First-principles data

[r²SCAN] orthorhombic Al2NiSc (Cmcm, orthorhombic), (041) face, spin-unpolarized: work function = 3.92 eV
[r²SCAN+U] Fe8V7O24 (R3): shear modulus = 81 GPa, Young's modulus = 215 GPa
[r²SCAN] Ti4GeN2 (Cmcm), (130) surface: work function = 3.79 eV
[diffusion Monte Carlo on cohesion (with LDA's fixed nodes)] monoclinic MgBaNa2I6 (Pc, monoclinic): cohesive energy by diffusion Monte Carlo = 3.00 eV per atom
[r²SCAN+rVV10] orthorhombic Al2ZnGeSe6 (P2_12_12, orthorhombic): formation energy = -0.76 eV/atom
[r²SCAN+rVV10] AgSbSe (P-3m1): net magnetic moment = 0.00 μB/atom
[r²SCAN+rVV10] BiFeInTe4 (Pc): formation energy = -0.25 eV/atom
[r²SCAN+rVV10] rhombohedral HfP2S6 (R3, rhombohedral): volume = 23.2 Å³/atom
[r²SCAN+U+rVV10] trigonal Ni2Fe2O9Te2 (P321, trigonal): largest atomic moment = 3.88 μB, magnetisation = 0.00 T, lead of parallel spins over the best other order = -127 meV per magnetic atom
[G0W0 from r²SCAN] BNH3F3 (R3m): calculated least direct gap by G0W0 with spin-orbit coupling = 12.57 eV, calculated excess of the least direct gap over the band gap by G0W0 with spin-orbit coupling = 0.00 eV
[r²SCAN+rVV10] triclinic CuAuO4Se (P-1, triclinic): volume = 14.3 Å³/atom
[r²SCAN+rVV10] tetragonal SnSr4Te5 (I4, tetragonal): formation energy = -1.67 eV/atom